Simulation summary

Calculations on the etch step *NbCl2 + *Cl → NbCl3(g) (the Nb is an adatom, and takes Cl from the terrace) on Nb(110) with a terrace Cl density of 0.8 per nm² (1.23 nm² cell) with r2SCAN+rVV10 (remark: the saddle may be that of another motion) yield a Nb-Cl separation at the saddle point (bond formed in the reaction) of 2.70 angstrom, a Nb–Cl separation at the saddle point (shortest of 3 bonds broken in the reaction) of 2.59 angstrom, a length of the longest of 3 scissile Nb-Cl bonds in the transition-state geometry of 4.73 angstrom and a lower bound on the barrier's imaginary frequency along the reaction coordinate at the transition state of 63 cm-1.